DFT results

| Crystal | System | Theory | Remark | Result |
|---|---|---|---|---|
| pristine Cu(111) | reaction [C6H6N]* + Si(NCO)4 → NCO* + [C6H6N]Si(NCO)3 at a full inhibitor layer of aniline (bound by aniline → C6H6N* + ½ H2; 5.4 per nm²), A = 1.48 nm², P = 10 Pa | transition-state theory on r2SCAN+rVV10 | not checked against measurements; a higher saddle may lie on the way; a surface atom is drawn up, over an unknown barrier; an unconfirmed saddle; the separated products may be too high; with estimated vibrations | log10 of the net rate per site in s⁻¹, ignoring competing reactions (150 °C) -23.2; log10 of the net rate per site in s⁻¹, ignoring competing reactions (250 °C) -19.2; log10 of the net rate per site in s⁻¹, ignoring competing reactions (350 °C) -16.4 |
| bare Ru(0001) | reaction HfCp2Me2 → C12H15Hf* + H* (by C-H scission; HfCp2Me2 = bis(cyclopentadienyl)dimethylhafnium) at a full inhibitor layer of butanal (bound by butanal → C4H7O* + ½ H2; 3.8 per nm²), 1.57 nm² cell | r2SCAN+rVV10 | the inhibitors move aside, over an unknown barrier | Bader charge of the reacting Ru atom at the transition state 0.10 e; Bader charge of the reacting C atom at the transition state -0.24 e; Bader charge of the reacting H atom at the transition state -0.01 e |
| pristine W(110) | reaction C3H7O* → C3H6O + H* at a full inhibitor layer of isopropanol (bound by iPrOH → C3H7O* + ½ H2; 4.0 per nm²), 1.48 nm² supercell | transition-state theory on r2SCAN+rVV10 | this method missed its lab check on layers' densities and losses; with estimated vibrations | log10 of the prefactor of the forward reaction in s⁻¹ (250 °C) 13.5; log10 of the rate constant of the forward reaction in s⁻¹ (250 °C) 5.1 |
| clean TiN(100) | reaction GaMe3 → GaMe2* + Me* (GaMe3 = trimethylgallium) at a full inhibitor layer of butanethiol (bound by BuSH → C4H9S* + ½ H2; 5.6 per nm²), 1.78 nm² supercell | optB88-vdW//r2SCAN+rVV10 | not checked against measurements; from a constrained structure, not a true saddle; the inhibitors move aside, over an unknown barrier; the reference layer relaxed to a lower form | transition-state energy (relative to the separated reactants) 3.30 eV; shift of the transition-state energy by the inhibitor (inhibited less uninhibited surface, each at its best site) 3.36 eV |
| amorphous Al2O3 with 7.2 OH per nm² | MoO2Cl2 adsorbed on a full inhibitor layer of trimethoxy(phenyl)silane (bound by SiPh(OMe)3 + H* → SiC8H11O2* + CH4O; 1.8 per nm²), 1.11 nm² cell | ωB97M-V//r2SCAN+rVV10 | not checked against measurements; one patch of a glass that a learned potential made; the slab has a lower form | molecular adsorption energy (negative if bound) -0.88 eV |
| NH2-terminated α-cristobalite SiO2(101) (4.9 NH2/nm²) | reaction N-H* + HfCp(NMe2)3 → N-Hf(NMe2)3* + CpH (HfCp(NMe2)3 = (cyclopentadienyl)tris(dimethylamido)hafnium), 1.63 nm² supercell | r2SCAN+rVV10 | not checked against measurements; the slab has a lower form; the surface is metastable, as it has a lower form | reaction energy (from the separated reactants to the adsorbed products) -0.27 eV; reaction energy (from the separated reactants to the separated products) 0.18 eV; desorption energy of the gaseous product 0.45 eV |
| O-Ru(cymene)(chd·H)*-decorated amorphous TiO2 (4.1 OH per nm²), made by O-H* + Ru(cymene)(chd) → O-Ru(cymene)(chd·H)* | reaction Ru(cymene)(chd·H)* + H2 → Ru(chd·H)(H2)* + cymene (with the co-reactant's H-H bond parted), 1.46 nm² supercell | optB88-vdW//r2SCAN+rVV10 | not checked against measurements; a lower path may exist; an approximate top, which may be no true saddle; one patch of a glass that a learned potential made | activation barrier (from the adsorbed state) 1.60 eV; transition-state energy (relative to the separated reactants) 1.49 eV |
| pristine Mo(110) | reaction MoCl5 → MoCl4* + Cl* at a full inhibitor layer of phenylphosphonic acid (bound by PhPO3H2 → PC6H6O3* + ½ H2; 2.0 per nm²), less one molecule per cell,, 1.54 nm² supercell | rev-vdW-DF2//r2SCAN+rVV10 | not checked against measurements; its electronic state is in doubt | reaction energy (from the separated reactants to the adsorbed products) -6.55 eV |